Computed values

r2SCAN+rVV10 predicts that Li4CoMn2N3 (C2) has a largest atom-resolved magnetic moment of 3.12 μB and a saturation magnetization of 0.00 T.